PBEsol on HSE06 geometries run on bixbyite In₂O₃ [Ia3̄], substitutional Ru impurity at the In site (RuIn), charge +2, spin 3/2, on the In site with 6 O at a mean 2.18 Å, about S6 symmetry, nucleus: In with 6 O at 2.17 to 2.23 Å, 5.08 Å from the atom with the most spin, mean of 6 alike finished: e²Qq/h of ¹¹⁵In = 152 MHz, spin density integrated over the atom's Voronoi cell = 0.000 electrons